DFT results

1. α-cristobalite SiO₂(101) surface with 4.9 single silanol groups per nm², band of the Hf-O stretch of OH bonded to Hf (one mode per cell) at the reacting site after the step Hf-O-H* + AlMe3 → Hf-O-AlMe2* + CH4 (earlier: HfCl4 binds at O-H and loses Cl as HCl, then H2O replaces the grafted group's Cl with OH, releasing HCl (three times)), 1.6 nm² per periodic cell: r2SCAN+rVV10 (remark: the product may have lower forms) d_avg of the bonds involved in the stretching mode 1.976 Å, Cartesian force constant of the bonded pair projected onto the bond axis 18.3 eV/Å²